First-principles data

rev-vdW-DF2 gives an adlayer of atomic Al on Al/Sc-terminated Al3Sc(111) (1.16 nm² cell) (remark: not checked against measurements) an average formation energy per adsorbed species at 0.9 per square nanometre, referred to solid aluminum of 0.05 eV, an average formation energy per adsorbed species at 13.8 per square nanometre, referred to solid aluminum of -0.08 eV and an average formation energy per adsorbed species at 16.4 per square nanometre, referred to solid aluminum of -0.02 eV. rev-vdW-DF2 gives the CHC adlayer on the Si-terminated (10-11) surface of hexagonal MoSi2 (1.07 nm² surface supercell) (remark: not checked against measurements; lies above a mixture of thinner and denser layers in rev-vdW-DF2) an integral formation energy per adsorbate at 5.6 nm⁻², CH4(g)/H2(g) references of 2.93 eV. RPBE//rev-vdW-DF2 gives CHC/Mo(321) (1.11 nm² surface supercell) an integral formation energy per adsorbate at 0.9 nm⁻², CH4(g)/H2(g) references of 1.88 eV, an integral formation energy per adsorbate at 2.7 nm⁻², CH4(g)/H2(g) references of 1.71 eV, an integral formation energy per adsorbate at 3.6 nm⁻², CH4(g)/H2(g) references of 1.75 eV, an integral formation energy per adsorbate at 4.5 nm⁻², CH4(g)/H2(g) references of 1.78 eV, an integral formation energy per adsorbate at 5.4 nm⁻², CH4(g)/H2(g) references of 1.81 eV and an integral formation energy per adsorbate at 7.2 nm⁻², CH4(g)/H2(g) references of 2.23 eV. r2SCAN+rVV10//rev-vdW-DF2 predicts that CH2CHCH2/Ru(0001) (1.02 nm² surface supercell) has an integral formation energy per adsorbate at 1.0 nm⁻², CH4(g)/H2(g) references of 1.67 eV, an integral formation energy per adsorbate at 2.0 nm⁻², CH4(g)/H2(g) references of 1.79 eV, an integral formation energy per adsorbate at 2.9 nm⁻², CH4(g)/H2(g) references of 1.86 eV, an integral formation energy per adsorbate at 3.9 nm⁻², CH4(g)/H2(g) references of 1.90 eV, an integral formation energy per adsorbate at 4.9 nm⁻², CH4(g)/H2(g) references of 2.34 eV and an integral formation energy per adsorbate at 5.9 nm⁻², CH4(g)/H2(g) references of 2.74 eV.